Simulation summary

dimolybdenum nitride in P-31m, #162
functional: MACE-MPA-0 (machine-learned potential)
ΔHf: -0.3 eV per atom
experimental value: Mo2N (phase not stated): formation enthalpy -19.5 kcal/mol (298.15 K, combustion calorimetry)

polar orthorhombic hafnium dioxide in Pca2_1, #29
functional: PBE
remark: doubtful: it includes the strain energy of another functional's geometry
ΔHf: -3.5 eV per atom
experimental value: HfO2 (phase not stated): formation enthalpy -1140 kJ/mol (298 K)

C4HfSi3 in P3m1, #156
functional: PBE
ΔHf: -0.1 eV per atom

MgLu2O4 in I4/mmm
functional: MACE-MPA-0+D3(BJ) (machine-learned potential)
ΔHf: -3.3 eV per atom

Al4B4NP7 in Cm, #8
functional: PBE
ΔHf: -0.2 eV per atom

AuCu5I6 in P3m1, #156
functional: PBE
remark: doubtful: it includes the strain energy of another functional's geometry
ΔHf: -0.1 eV per atom

AlBNSb in Cm, #8
functional: r2SCAN+rVV10
ΔHf: -0.2 eV per atom

CSi5Sn2 in Cmm2, #35
functional: TPSS
remark: doubtful: it includes the strain energy of another functional's geometry
ΔHf: 0.3 eV per atom